{"formula": "CaSn2Sb", "sg": "P4/mmm, No. 123", "xc": "MACE-MPA-0 (machine-learned potential)", "formation energy [eV/atom]": -0.4}
{"formula": "MgY2ScN", "sg": "P4/mmm, No. 123", "xc": "SevenNet-0 (machine-learned potential)", "elastic constant C44 [GPa]": 24.09, "Poisson's ratio (Hill average)": 0.352, "longitudinal speed of sound in a polycrystal [km/s]": 5.863, "transverse speed of sound in a polycrystal [km/s]": 2.805, "elastic Debye temperature [K]": 337.3}